Simulation summary

r2SCAN on r2SCAN+rVV10 geometries predicts that a Cl atom (in Cl3H3MoN2; bonded to Mo; accepting 2 H bonds from O) of the adsorbed product of the step O-MoCl4* + N2H4 → O-MoCl3(NHNH2)* + HCl (earlier: MoCl5 binds at O-H and loses Cl as HCl) on α-cristobalite SiO2(101) with 4.9 single silanols per nm² (coverage 0.61 per nm²) (remark: the product may have lower forms) has a Cl Bader charge (ground state) of -0.63 e, a Bader charge of Cl with the core hole (hole charge included) of 0.05 e and an adsorbate Bader electron gain in the core-hole state (overstates charge transfer) of 0.13.
DFT-r2SCAN predicts that Cl_{i} in TiN (Fm-3m, no. 225) (most stable site, Cl takes a site of N and pushes that atom out, Cl next to 6 Ti and 6 N, host N displaced off the lattice sites) has a partial charge on chlorine from Bader analysis of -0.82 e and a QTAIM atomic basin volume of Cl of 14.7 Å3.
r2SCAN on r2SCAN+rVV10 geometries gives a Cl atom (in ClSi; bonded to Si) of the adsorbed product of the step SiH2Cl2 → SiH2Cl* + Cl* on bare W(110) slab (coverage 0.88 per nm²) (remark: the product may have lower forms) a Cl Bader charge (ground state) of -0.74 e, a Bader charge of Cl with the core hole (hole charge included) of -0.06 e and an adsorbate Bader electron gain in the core-hole state (overstates charge transfer) of 0.68.
r2SCAN on r2SCAN+rVV10 geometries gives a Cl atom (in Cl3W; bonded to W, and to 2 Mo of the surface; Cl-W 2.68 Å, Cl-surface Mo 2.60 to 2.68 Å) of the adsorbed product of the step WCl4* → WCl3* + Cl* (earlier: WCl5 dissociates at its bond to Cl) on bare Mo(110) (coverage 0.89 per nm²) (remark: the product may have lower forms) a Cl Bader charge (ground state) of -0.63 e, a Bader charge of Cl with the core hole (hole charge included) of -0.09 e and an adsorbate Bader electron gain in the core-hole state (overstates charge transfer) of 0.68.